Calculated properties

InGa2AsSb2(010) surface in No. 8, slab thickness = 8.6 Å
functional: DFT (r2SCAN)
CBM depth below vacuum: 3.84 eV

TaNb2O6(101) surface in No. 136, slab thickness = 8.6 Å
functional: DFT (r2SCAN)
mean nearest-neighbor separation: 1.940 angstrom
extent of the slab's atomic coordinates along the surface normal: 7.949 angstrom
minimum atomic pair distance r_min: 1.867 angstrom

Ni3Bi2Te2(001) surface in No. 12, slab thickness = 11.5 Å
functional: hybrid DFT (HSE06)
density of states within about 0.2 eV of the Fermi energy: 0.484 states/eV per atom

YbRu2Ge2(100) surface in No. 139, slab thickness = 8.4 Å
functional: DFT (r2SCAN)
surface formation energy: 1.91 J m⁻²

Nb2WMo2S10 in No. 8
functional: rVV10
theoretical electronic band gap: 0.00 eV

IrNi2AgO6 in No. 146, Se incorporated on the O sublattice (4-fold site), on 1 of 24 sublattice sites
functional: DFT-PBEsol
remark: doubtful: a label or description may not fit the structure that was computed
mean distance between the dopant and its 4 nearest neighbours: 2.391 angstrom

IrCoGe4(101) surface in No. 123, slab thickness = 6.6 Å
functional: r²SCAN+rVV10
surface formation energy: 1.05 J m⁻²

ordered Ga0.25Al0.75P0.5As0.5 in No. 160, neutral vacant Ga site, periodic cell with 32 atoms
functional: DFT-PBEsol
remark: doubtful
net spin magnetisation per cell: 0.259 μB
largest on-site spin moment: 0.072 μB